G0W0@ωB97X-D3(BJ)//ωB97X-D3(BJ) predicts that gaseous In(NH2)2 (name: diamidoindium) (remark: not checked against measurements) has an EB of occupied level 7 (numbered from the HOMO, degenerate levels grouped) of 14.2 eV, an EB of occupied level 8 (numbered from the HOMO, degenerate levels grouped) of 15.7 eV, an EB of occupied level 9 (numbered from the HOMO, degenerate levels grouped) of 23.7 eV, an EB of occupied level 10 (numbered from the HOMO, degenerate levels grouped) of 24.2 eV and an EB of occupied level 11 (numbered from the HOMO, degenerate levels grouped) of 25.9 eV. G0W0@ωB97X-D3(BJ)//ωB97X-D3(BJ) gives gaseous MnO2F (name: fluorodioxomanganese) (remark: not checked against measurements; a ground state's spin is unsure) an EB of occupied level 7 (numbered from the HOMO, degenerate levels grouped) of 14.6 eV, an EB of occupied level 8 (numbered from the HOMO, degenerate levels grouped) of 15.1 eV, an EB of occupied level 9 (numbered from the HOMO, degenerate levels grouped) of 15.1 eV, an EB of occupied level 10 (numbered from the HOMO, degenerate levels grouped) of 15.7 eV, an EB of occupied level 11 (numbered from the HOMO, degenerate levels grouped) of 15.8 eV and an EB of occupied level 12 (numbered from the HOMO, degenerate levels grouped) of 16.3 eV. G0W0@ωB97X-D3(BJ)//ωB97X-D3(BJ) gives gaseous GeEt3Cl (name: chlorotriethylgermane) an EB of occupied level 7 (numbered from the HOMO, degenerate levels grouped) of 13.9 eV, an EB of occupied level 8 (numbered from the HOMO, degenerate levels grouped) of 14.9 eV, an EB of occupied level 9 (numbered from the HOMO, degenerate levels grouped) of 15.5 eV and an EB of occupied level 10 (numbered from the HOMO, degenerate levels grouped) of 16.6 eV. G0W0@ωB97X-D3(BJ)//ωB97X-D3(BJ) predicts that gaseous PtS (name: platinum monosulfide) (remark: not checked against measurements) has an EB of occupied level 7 (numbered from the HOMO, degenerate levels grouped) of 12.6 eV, an EB of occupied level 8 (numbered from the HOMO, degenerate levels grouped) of 12.7 eV, an EB of occupied level 9 (numbered from the HOMO, degenerate levels grouped) of 13.4 eV, an EB of occupied level 10 (numbered from the HOMO, degenerate levels grouped) of 21.0 eV and an EB of occupied level 11 (numbered from the HOMO, degenerate levels grouped) of 22.3 eV. G0W0@ωB97X-D3(BJ)//ωB97X-D3(BJ) predicts that gaseous ZrOI (name: iodooxozirconium) (remark: not checked against measurements) has an EB of occupied level 7 (numbered from the HOMO, degenerate levels grouped) of 20.3 eV, an EB of occupied level 8 (numbered from the HOMO, degenerate levels grouped) of 25.9 eV, an EB of occupied level 9 (numbered from the HOMO, degenerate levels grouped) of 36.9 eV and an EB of occupied level 10 (numbered from the HOMO, degenerate levels grouped) of 37.8 eV. G0W0@ωB97X-D3(BJ)//ωB97X-D3(BJ) gives gaseous W(NH2)2 (name: diamidotungsten) (remark: not checked against measurements; a ground state's spin is unsure) an EB of occupied level 7 (numbered from the HOMO, degenerate levels grouped) of 10.0 eV, an EB of occupied level 8 (numbered from the HOMO, degenerate levels grouped) of 12.4 eV, an EB of occupied level 9 (numbered from the HOMO, degenerate levels grouped) of 14.1 eV, an EB of occupied level 10 (numbered from the HOMO, degenerate levels grouped) of 14.4 eV, an EB of occupied level 11 (numbered from the HOMO, degenerate levels grouped) of 16.0 eV and an EB of occupied level 12 (numbered from the HOMO, degenerate levels grouped) of 25.7 eV. G0W0@ωB97X-D3(BJ)//ωB97X-D3(BJ) predicts that gaseous CdCl (name: cadmium monochloride) (remark: not checked against measurements) has an EB of occupied level 7 (numbered from the HOMO, degenerate levels grouped) of 23.7 eV. G0W0@ωB97X-D3(BJ)//ωB97X-D3(BJ) gives gaseous TiF4(py) (name: tetrafluoro(pyridine)titanium) (remark: not checked against measurements) an EB of occupied level 7 (numbered from the HOMO, degenerate levels grouped) of 14.7 eV, an EB of occupied level 8 (numbered from the HOMO, degenerate levels grouped) of 14.8 eV, an EB of occupied level 9 (numbered from the HOMO, degenerate levels grouped) of 15.1 eV, an EB of occupied level 10 (numbered from the HOMO, degenerate levels grouped) of 15.3 eV, an EB of occupied level 11 (numbered from the HOMO, degenerate levels grouped) of 15.7 eV and an EB of occupied level 12 (numbered from the HOMO, degenerate levels grouped) of 15.7 eV. G0W0@ωB97X-D3(BJ)//ωB97X-D3(BJ) gives gaseous Co(CO)2(NO)(py) (name: dicarbonyl(nitrosyl)(pyridine)cobalt) (remark: not checked against measurements; spin-contaminated) an EB of occupied level 7 (numbered from the HOMO, degenerate levels grouped) of 11.3 eV, an EB of occupied level 8 (numbered from the HOMO, degenerate levels grouped) of 11.3 eV, an EB of occupied level 9 (numbered from the HOMO, degenerate levels grouped) of 11.7 eV, an EB of occupied level 10 (numbered from the HOMO, degenerate levels grouped) of 12.0 eV, an EB of occupied level 11 (numbered from the HOMO, degenerate levels grouped) of 13.8 eV and an EB of occupied level 12 (numbered from the HOMO, degenerate levels grouped) of 13.8 eV. G0W0@ωB97X-D3(BJ)//ωB97X-D3(BJ) gives gaseous CHF2CF2CHF2 (name: 1,1,2,2,3,3-hexafluoropropane) an EB of occupied level 7 (numbered from the HOMO, degenerate levels grouped) of 19.3 eV and an EB of occupied level 8 (numbered from the HOMO, degenerate levels grouped) of 19.6 eV. G0W0@ωB97X-D3(BJ)//ωB97X-D3(BJ) predicts that gaseous SiH2(NCO) (name: dihydrido(isocyanato)silicon) (remark: not checked against measurements) has an EB of occupied level 7 (numbered from the HOMO, degenerate levels grouped) of 15.9 eV, an EB of occupied level 8 (numbered from the HOMO, degenerate levels grouped) of 16.3 eV, an EB of occupied level 9 (numbered from the HOMO, degenerate levels grouped) of 17.5 eV, an EB of occupied level 10 (numbered from the HOMO, degenerate levels grouped) of 20.5 eV, an EB of occupied level 11 (numbered from the HOMO, degenerate levels grouped) of 29.3 eV and an EB of occupied level 12 (numbered from the HOMO, degenerate levels grouped) of 34.1 eV. G0W0@ωB97X-D3(BJ)//ωB97X-D3(BJ) predicts that gaseous GeMe3Et (name: ethyltrimethylgermane) has an EB of occupied level 7 (numbered from the HOMO, degenerate levels grouped) of 14.2 eV, an EB of occupied level 8 (numbered from the HOMO, degenerate levels grouped) of 14.6 eV, an EB of occupied level 9 (numbered from the HOMO, degenerate levels grouped) of 15.2 eV and an EB of occupied level 10 (numbered from the HOMO, degenerate levels grouped) of 16.1 eV.